Simulation summary

Q: What does r2SCAN+rVV10 give for zinc blende AlN doped with 16.7% Y on the cation sites (stress-free, Al₄₀Y₈N₄₈ SQS supercell, one configuration)?
A: The effective number of nearest neighbors of Al is 4.0, the average bond length of Al is 1.909 Å, the effective number of nearest neighbors of Y is 4.0, the average bond length of Y is 2.202 Å, the effective number of nearest neighbors of N is 3.7 and the average bond length of N is 1.926 Å.

Task: estimate the r2SCAN+rVV10 result for layered hexagonal (held flat) AlN with Be on 6.25% of the cation sites and compensating vacancies on 2.08% of the N sites (stress-free, one quasi-random Al45Be3N47 cell).
Answer: effective number of nearest neighbors of Al 4.6, average bond length of Al 1.936 Å, effective number of nearest neighbors of Be 3.3, average bond length of Be 1.797 Å, effective number of nearest neighbors of N 4.6 and average bond length of N 1.928 Å

Task: estimate the r2SCAN+rVV10 result for tetragonal P42/nmc ZrO₂ with Al substituting 6.25% of the cation sites and charge-compensating vacancies on 1.56% of the O sites (in-plane cell vectors of the polar phase's (001) plane scaled by -3% biaxial strain, own orientation of lowest energy, one special quasi-random Zr₃₀Al₂O₆₃ cell).
Answer: effective number of nearest neighbors of Al 4.0, average bond length of Al 1.803 Å, effective number of nearest neighbors of Zr 6.4, average bond length of Zr 2.128 Å, effective number of nearest neighbors of O 3.1 and average bond length of O 2.100 Å

Task: estimate the r2SCAN+rVV10 result for HfO₂ + 6.25 at.% Al (cation basis), orthorhombic Pbca, antipolar, with 1.56% of O sites empty to balance the dopant charge (in-plane cell vectors of the polar phase's (111) plane scaled by -3% biaxial strain, own orientation of lowest energy, one special quasi-random Hf₃₀Al₂O₆₃ cell).
Answer: effective number of nearest neighbors of Al 5.5, average bond length of Al 1.932 Å, effective number of nearest neighbors of Hf 6.7, average bond length of Hf 2.105 Å, effective number of nearest neighbors of O 3.4 and average bond length of O 2.092 Å

Task: estimate the r2SCAN+rVV10 result for LaAlO₃ (perovskite) (Imma phase under +1% (001) epitaxial strain) (remark: not checked against measurements).
Answer: effective number of neighbours coordinating aluminum 6, max. Al displacement from ideal site 0.00 Å and max. O displacement from ideal site 0.20 Å

Q: What does r2SCAN+rVV10 give for rock-salt Al₀.₆₇Sc₀.₃₃N with 18.8% of the cations replaced by Zn and 6.25% of the N atoms removed for charge neutrality (stress-free, Al₂₃Sc₁₆Zn₉N₄₅ SQS supercell, one configuration)?
A: The effective number of nearest neighbors of Al is 5.3, the average bond length of Al is 2.041 Å, the effective number of nearest neighbors of Sc is 5.5, the average bond length of Sc is 2.170 Å, the effective number of nearest neighbors of Zn is 4.8 and the average bond length of Zn is 2.135 Å.

Task: estimate the r2SCAN+rVV10 result for Cr-substituted wurtzite AlN (25% cation-site substitution) (stress-free, Al₃₆Cr₁₂N₄₈ SQS supercell, one configuration).
Answer: effective number of nearest neighbors of Al 4.0, average bond length of Al 1.887 Å, effective number of nearest neighbors of Cr 3.9, average bond length of Cr 1.963 Å, effective number of nearest neighbors of N 3.9 and average bond length of N 1.903 Å

Task: estimate the r2SCAN+rVV10 result for AlN:Mg,O (rock salt, Mg cation fraction 4.17%, O anion fraction 4.17%) (stress-free, Al₄₆Mg₂N₄₆O₂ SQS supercell, one configuration).
Answer: effective number of nearest neighbors of Al 6.0, average bond length of Al 2.017 Å, effective number of nearest neighbors of Mg 6.0, average bond length of Mg 2.090 Å, effective number of nearest neighbors of O 5.9 and average bond length of O 2.072 Å